Computed values

Within r2SCAN+rVV10, Ta2Mo2O11 (R-3m) is found to have a mean atomic volume of 15.2 A^3/atom.

PrPd2Hg4Tl3 (Amm2) was studied in DFT (PBEsol), where its calculated density equals 13.15 g/cm3 and its DOS at E_F equals 0.44 per eV per atom.

Within r2SCAN, averaged at 300 K, LiCa2Ta3O10 (I-4m2) is found to have an average hole effective mass of 3.56 m_0.

YBi3O4S2 (Pm) was studied in HSE06 hybrid DFT, where its calculated band gap equals 2.11 eV.

Within HSE06 hybrid DFT, Ba3TiGe2O9 (C2/c) is found to have a calculated direct gap E_g^dir of 5.61 eV.

Within r2SCAN+rVV10, InI (Pm-3m) is found to have an E_f of -0.46 eV per atom. When InI (orthorhombic, Cmcm) is measured, the formation enthalpy is -116 kJ/mol.

Within an independent-particle absorption spectrum (r2SCAN+rVV10, shifted to HSE06's gap), CsInBr2Cl (I4/mmm) is found to have a maximum theoretical power conversion efficiency (PCE) of a solar absorber layer 50 nm thick of 9.5 %, a birefringence Δn at 589 nm of 0.598, a refractive index n (λ = 589 nm) of 4.69 and a calculated optical absorption edge minus bandgap of 0.75 eV.

Cs3Ta3O6(BO3)2 (P31m) was studied in r2SCAN, of the electrons alone, at long wavelengths, where its optical index n equals 2.026 and its linear birefringence equals 0.026.

Within r2SCAN meta-GGA, Li8Tc (R-3) is found to have a calculated band gap of 0.00 eV.

BaMg3Hg2 (P6/mmm) was studied in DFT (PBEsol), where its calculated band gap equals 0.00 eV.

AgTaF6 (R-3) was studied in HSE06 hybrid DFT, where its calculated band gap equals 5.42 eV.

Within PBEsol, from the optical spectrum, AcAl2Si2 (I4/mmm) (wavelength: 555, thickness: 10) is found to have a plasma frequency ω_p of the free electrons of 5.80 eV.

Within phonons alone in PBEsol, at 300 K, with spin-orbit coupling, NaCa2Cu3Sb3 (P-6m2) is found to have an intrinsic (phonon-limited) resistivity ρ_e-ph at T = 300 K with spin-orbit coupling (SOC) of 22.96 μΩ-cm and an electron MFP at 300 K, SOC included of 12.4 nm.

Within r2SCAN+rVV10, CsTeSe (Cm) is found to have a calculated band gap of 1.56 eV.

BaHg2Sn2 (I4/mmm) was studied in DFT (PBEsol), where its calculated band gap equals 0.00 eV.

CaWO4 (I41/a) was studied in r2SCAN meta-GGA, where its static dielectric constant ε_0 equals 10.3. Measurements on it find a static permittivity of 10 (ceramic, microwave frequency, sintered 1150 C).